DFT results

(HF)(H2O)(C2H5OH) by counterpoise-corrected MP2/CBS with CCSD(T) correction for pairs -> three-body and higher-order share of the interaction energy 15.5 %, lowest monomer removal energy 44.2 kJ/mol
(HF)$_2$(NH$_2$F) system by counterpoise-corrected MP2/CBS with CCSD(T) correction for pairs -> three-body and higher-order share of the interaction energy 19.2 %, lowest monomer removal energy 45.5 kJ/mol
(HF)$_2$(HBr)$_3$ system by counterpoise-corrected MP2/CBS with CCSD(T) correction for pairs -> three-body and higher-order share of the interaction energy 37.0 %, lowest monomer removal energy 24.2 kJ/mol